{"compound": "Mg6Bi2PN", "space_group": "Fm-3m", "system": "(111) surface, ending in half a plane of P over Bi, from the bulk band edges", "method": "HSE", "E_vac − E_VBM [eV]": 5.6}
{"compound": "NaFe(SO₄)F·2H₂O", "space_group": "P2₁/m, monoclinic", "system": "(100)-oriented surface, terminated by 2 H over Na, from the bulk band edges", "method": "HSE", "E_vac − E_VBM [eV]": 5.5}
{"compound": "thallium titanium fluoride (Tl₂TiF₆)", "space_group": "P3̄m1, trigonal", "system": "(0001)-oriented surface, terminated by Tl over 3 F, from the bulk band edges", "method": "r²SCAN", "E_vac − E_VBM [eV]": 7.6}
{"compound": "Sn₂GeF₈", "space_group": "C2/m, monoclinic", "system": "(100)-oriented surface, terminated by Sn over 3 F, from the bulk band edges", "method": "r2SCAN+rVV10", "E_vac − E_VBM [eV]": 6.7}